| Crystal | Functional | Remark | Reaction energy with each species adsorbed separately [eV] |
|---|---|---|---|
| loss of one H atom from adsorbed CH3C(O)2CHC(CH2)O to the Ru(10-11) surface, leaving CH3C(O)2CHC(CH)O* and H* | optB88-vdW//rev-vdW-DF2 | not checked against measurements | 0.23 |
| elementary step cyclo[CH2CH2CH2CH2CHCH]* → cyclo[CH2CH2CH2CHCHCH]* + H* on the Mo(110) surface | rev-vdW-DF2 | not checked against measurements | -0.54 |